Simulation summary

## amorphous InGaZnO4 of low density (5.53 g/cm³), O atom (of those within 4 Å) whose 1s level changes most at an O vacancy (charge 0)
r2SCAN with a full core hole results
remark: such values missed their lab check; a learned potential made the glass; some sites may ionize in a larger cell; some sites include a lasting rearrangement of the glass
onset of the O K-edge absorption (where the cross-section reaches 0.25 Mb, with 1 eV broadening, calibrated to ZnO's measured peak, mean over 16 sites): 531.89 eV
onset of the O K-edge absorption (where the cross-section reaches 0.25 Mb, with 1 eV broadening, calibrated to ZnO's measured peak, lowest of 16 sites): 531.05 eV
onset of the O K-edge absorption (where the cross-section reaches 0.25 Mb, with 1 eV broadening, calibrated to ZnO's measured peak, highest of 16 sites): 532.47 eV
scatter (1σ) of the onset of the O K-edge absorption (over 16 sites): 0.46 eV
onset of the O K-edge absorption (where the cross-section reaches 0.25 Mb, with 1 eV broadening, calibrated to ZnO's measured peak, mean over the 3 sites where it's bonded to 2 Ga and 1 Zn): 532.29 eV
onset of the O K-edge absorption (where the cross-section reaches 0.25 Mb, with 1 eV broadening, calibrated to ZnO's measured peak, mean over the 5 sites where it's bonded to 1 In, 1 Ga and 1 Zn): 531.74 eV